Ca6Bi3IBr2 [C2/m] by r²SCAN => average electron effective mass 0.25 mₑ